Computed values

When AlCu2Ru (No. 164) is calculated with PET-MAD-S 1.6 (machine-learned potential), the shear modulus (Hill average) is 62.29 GPa, the Young's modulus (Hill average) is 164.9 GPa, the elastic constant C11 is 247.5 GPa, the elastic constant C12 is 148.9 GPa, the elastic constant C13 is 81.73 GPa and the elastic constant C33 is 287.1 GPa.
When ordered Sc0.25Al0.5Ga0.25N (No. 166) is calculated with DFT (PBE) (remark: doubtful: it includes the strain energy of another functional's geometry), the formation energy is -1.08 eV per atom.